Task: estimate the r²SCAN+SOC result for a Ca-for-Zr substitution (6-fold site) in Zr3AlC2 MAX phase (space group P63/mmc) (on 1 of 18 sublattice sites).
Answer: substitution energy E_sub 3.50 eV

Task: estimate the HSE12s+SOC result for NbRh (space group Pmma).
Answer: calculated bandgap energy 0.00 eV
In experiments on NbRh (Pmma), the band gap is 0 eV (B19, a metal, no gap).